Task: estimate the r2SCAN+rVV10 result for an O DB with two Al back bonds near the amorphous Al2O3/monolayer MoS2 interface (1.6 Å into the amorphous Al2O3 from interface 1, total charge 0, reaction: O-H + H′2 → O-H′ + HH′) (remark: one path at one site in one model; an end point may not be fully relaxed; not checked against measurements).
Answer: energy of the final state relative to the neutral passivated site alone and H2 in the gas -0.13 eV

Task: estimate the HISS result for an unsaturated bond on a Ga atom bonded to three N atoms, close to the interface of SiO2 on the polar faces of GaN (0.7 Å into the GaN from interface 1, the Ga face, (0001), of GaN against SiO2, total charge 0, reaction: among the atoms of Ga-H + H′2, a step that breaks Ga-O, Ga-H and H-H and forms Ga-H and H-H) (remark: one path at one site in one model; the products have a lower arrangement; not checked against measurements).
Answer: energy of the final state relative to the neutral passivated site alone and H2 in the gas 0.54 eV

Q: What does r²SCAN give for Ge dangling bond back-bonded to two Ge and one O near the HfO2/Ge(001) interface (0.4 Å into the Ge from interface 2, the lower (001) face of Ge against HfO2, total charge 0, reaction: Ge-H + H′2 → Ge-H′ + HH′) (remark: one path at one site in one model; an end point may not be fully relaxed; not checked against measurements)?
A: The energy of the final state relative to the neutral passivated site alone and H2 in the gas is 0.55 eV.